formula, space group, system, method, remark, result
nickel titanium telluride (NiTiTe4), "P4/nbm, tetragonal", -, r2SCAN+rVV10, -, volume 26.1 Å³ per atom
lanthanum bismuth oxide (LaBi3O6), "Cm, monoclinic", spin-restricted, r2SCAN+rVV10, -, density 8.08 g/cm³; cohesive energy 4.86 eV/atom
Ti2SiO6, "P-31m, trigonal", -, r²SCAN, -, volume 9.2 Å³ per atom
CuP2O6, "C2/c, monoclinic", -, r²SCAN, the magnetic order is undecided, largest atomic moment 0.76 μB; magnetisation 0.00 T; lead of parallel spins over the best other order -4 meV per magnetic atom
HfTa2Sn3, P6/mmm, -, r²SCAN, -, volume 23.9 Å³ per atom
barium gallium carbide (BaGa4C5), "Pm, monoclinic", -, r2SCAN+rVV10, -, magnetic moment 0.00 μB per atom
intermetallic LaHg2, "P63/mmc, hexagonal", (10-13)-oriented surface, r²SCAN, -, surface energy 0.82 J/m²
Cu8In6RhSnO16, R-3m, "double counting: following, bands: pbesol, kelvin: 600", PBEsol+DMFT at 600 K, -, "magnetic ions' share of the states at the poorer edge of the gap by DMFT, taken as 0 if there is no gap or a wide band sets it 0.00 %"
AuGaSiF6, "P21/c, monoclinic", -, r²SCAN, -, density 4.68 g/cm³; energy above competing phases 87 meV/atom; cohesive energy 4.47 eV/atom; states at Fermi level 0.06 per eV per atom
TiAsO3, "C2, monoclinic", -, r2SCAN+U+rVV10, -, calculated least direct gap 1.07 eV
chromium vanadium oxide (CrVO4), "Cc, monoclinic", -, r2SCANh, -, formation energy -2.48 eV per atom
nickel palladium telluride (NiPd3Te), "I4/mmm, tetragonal", -, r²SCAN, -, largest atomic moment 1.16 μB; magnetisation 0.19 T; size of the spin polarisation at Fermi level 35 %; lead of parallel spins over the best other order 6.9 meV per magnetic atom
intermetallic Ti2Pd2In, "P4/mbm, tetragonal", (201)-oriented surface, r²SCAN, -, work function 4.12 eV
titanium tantalum oxide (TiTa3O6), "R-3, rhombohedral", -, r2SCAN+U, -, formation energy -2.84 eV per atom
ordered MgTe0.8S0.2, "I-4, tetragonal", "element: Mg, temperature: 1000, vacancies: 2", "PET-MAD, by classical dynamics", -, "log10 of Mg's tracer diffusion coefficient (or its upper limit) at 1000 K with 2% of its sites empty, in dynamics under a universal potential -7.30 cm²/s; log10 of Mg's ionic conductivity (or its upper limit) at 1000 K with 2% of its sites empty, in dynamics under a universal potential -2.36 S/cm; activation energy of Mg's diffusion with 2% of its sites empty, in dynamics under a universal potential 0.90 eV"
ordered Nb3Mn3Ge0.75Si1.25B, "P-6, hexagonal", -, r²SCAN, -, volume 13.7 Å³ per atom